First-principles data

crystal, symmetry, case, method, remark, surface energy [J m⁻²]
MoCo8(101) slab, "I4/mmm, #139", 12.7 Å film, MACE-MPA-0 (machine-learned potential), -, 2.7
TiRu3P2(110) slab, "Pmc21, #26", 9.8 Å film, vdW-DF3-opt2, doubtful: it includes the strain energy of another functional's geometry, 2.5
Ag8Ge, I4/mmm, "(100) surface, 4.3 Å film", DFT-LDA, doubtful: it includes the strain energy of another functional's geometry, 1.3
Ti2Mo2Ru(110) slab, "I4/mmm, #139", 8.7 Å film, DFT (PBEsol), -, 2.8